Calculations on a freestanding (101)-oriented rutile GeO2 (P42/mnm) film 6 cation layers thick (2×1 supercell, 5 H2O adsorbed on each surface per 46 Å² cell) with r2SCAN+rVV10 (remark: not checked against measurements) yield an average bond length in cation layer 1 from the surface (averaged over both surfaces) of 1.884 Å, an average bond length in cation layer 2 from the surface (averaged over both surfaces) of 1.887 Å and an average bond length in cation layer 3 from the surface (averaged over both surfaces) of 1.887 Å. Calculations on the reaction Zr* + 4 F* + 3 Hhfac(g) → Zr vacancy + ZrF(hfac)3(g) + 3 HF(g) at a top Zr atom (originally bonded to 6 F) on β-ZrF4(100) (1.54 nm² cell) with HSE06-D3(BJ)//r2SCAN+rVV10 (remark: r2SCAN+rVV10 missed its lab check on which materials etch) yield an energy of the overall reaction per atom removed of 2.72 eV.